Q: What does r2SCAN+rVV10 give for a surface Hf atom (bonded to 6 O, and to N of the adsorbate; 1.4 Å below the adsorbate-free surface's top heavy atom) beside intact adsorbed Zr(NMe2)4 on OH-terminated amorphous HfO₂ (6.7 OH nm⁻²) (coverage 0.84 per nm²) (remark: one small patch, and a learned potential made the glass; at best metastable, as a reacted form is lower; a bond of the surface opens)?
A: The shortest bond length Hf-O is 2.05 Å, the longest bond length Hf-O is 2.29 Å and the bond length Hf-N (to the adsorbate) is 2.32 Å.